Computed values

Within vdW-DF-cx, AgNaNiF4 [I4mm] is found to have a maximum local spin moment of 1.675 μB.

A sheet of GeSe was studied in PBE, where its hole effective mass mh* harmonically averaged over directions equals 0.212 m₀.

Within RPBE, CuIn2 [P-3m1] is found to have an average DOS within approximately ±0.2 eV of the Fermi level of 0.362 states/eV per atom and an avg. Fermi velocity vF of 10.55 10⁵ m/s.

ordered CoHg1.5Cd0.5 [Cmmm] was studied in PBE, where its mean atomic volume equals 20.4 Å^3/atom.